r2SCAN meta-GGA gives Er5Si3 on Si(001), with segregated In a γ_int of 0.53 J/m².
r2SCAN+rVV10 with HSE06 band edges predicts that F-43m BeTe(100) on I-42d MgGeP2(001), fit 2 (remark: not checked against measurements) has a VBO (BeTe − MgGeP₂) of 0.70 eV and a CBO (BeTe − MgGeP₂) of 1.00 eV.
r2SCAN+rVV10 with HSE06 band edges predicts that K₃Sb(0001) [P6₃/mmc] on top of Ga₄GeO₈(201̄) [C2/m] has a VBO (K₃Sb − Ga₄GeO₈) of 4.58 eV and a CBO (K₃Sb − Ga₄GeO₈) of 1.20 eV.
r2SCAN+rVV10 gives P-3m1 TiTe2(0001) on P-4m2 Ga2AsP(100) [zincblende (110)] (remark: this method failed a lab check: work of separation) a W_sep of 0.25 J/m².
r2SCAN meta-GGA gives Zr3Pb on amorphous ZrO2 (remark: a learned potential made the glass; this method failed a lab check: effective work function on HfO₂) an effective gate work function φm,eff of 3.708 eV.
r2SCAN+rVV10 gives a film of Pt(111) on OsO₂(101) a W_sep of 2.09 J/m², an adhesion work (no more than twice the surface energy of the metal) of 2.09 J/m², an equilibrium contact angle of 90 deg and a vertical distance across the interface of 1.86 Å.
r2SCAN+rVV10 gives the Ti₃InN(110) [Pm3̄m]/La₂SiO₅(010) [P2₁/c] interface (remark: this method failed a lab check: work of separation) a W_sep of 2.01 J/m².
r2SCAN+rVV10 with HSE06 band edges predicts that Fm-3m ScS(100) on Cc Cu2SiS3(010) (remark: this method failed a lab check: a barrier's change between two metals on one substrate) has an electron barrier height of 1.26 eV and a hole barrier height of 1.24 eV.